| Formula | Space group | Case | Theory | Remark | Result |
|---|---|---|---|---|---|
| monoclinic Au2CuSn4 | C2/m | - | r2SCAN | - | unit cell dimension c 9.551 Å; mass density 9.749 g/cm³; average nearest-neighbor distance 2.710 Å; average distance between Au and its 8 nearest neighbours 2.852 Å |
| tetragonal WO3 | P-421m | tin on the tungsten site, 1 out of 8 | r2SCAN | doubtful: the cells may differ in a second way, such as a distortion that only some of them made, so their differences needn't come from the stated change | unit cell dimension c 3.871 Å; change in average atomic volume 1.535 % |
| rhombohedral CoMn2TiO6 | R3 | tin on the manganese site (site 1 of 2), 1 out of 8 | r2SCAN | doubtful: two programs disagree under PBEsol | unit cell dimension c 14.00 Å |
| tetragonal CaAg5F8 | I-4 | chlorine on the fluorine site (2-fold site), 1 out of 16 | PBEsol | - | unit cell dimension c 8.181 Å; average distance from the dopant site to its nearest neighbor 2.397 Å; change in average atomic volume 4.308 % |
| trigonal K2O | P-3m1 | - | PBEsol | doubtful | unit cell dimension c 6.282 Å |
| tetragonal BaCu2O2 | I41/amd | rhenium on the copper site, Re doping level: 25% | HSE06 | - | unit cell dimension c 10.90 Å; average distance from the dopant site to its 2 nearest neighbors 1.790 Å; change in average atomic volume 7.602 % |
| triclinic K2NaPb2Cl8 | P-1 | - | r2SCAN | doubtful: two programs disagree under PBEsol | unit cell dimension c 8.761 Å |
| GeSb4Se4 | P-3m1 | Si substituting for Ge, 1 in 4 | r2SCAN+rVV10 | doubtful | unit cell dimension c 16.97 Å |
| tetragonal ordered Cd0.2Hg0.8Te | I-4m2 | indium on the mercury site (site 2 of 2), In doping level: 25% | PBEsol | doubtful | unit cell dimension c 32.44 Å |
| tetragonal RbK2ReO4 | I-4 | - | PBEsol | doubtful | unit cell dimension c 7.894 Å |
| Se | P3121 | Be substituting for Se, 5.56% Be | rev-vdW-DF2 | - | unit cell dimension c 5.032 Å; average distance from the dopant site to its 2 nearest neighbors 2.262 Å; change in average atomic volume -2.329 % |
| monoclinic Ge4Sn2STe5 | Cm | - | PBEsol | - | unit cell dimension c 20.98 Å; mass density 6.235 g/cm³; average nearest-neighbor distance 2.839 Å; average distance between S and its 6 nearest neighbours 2.848 Å |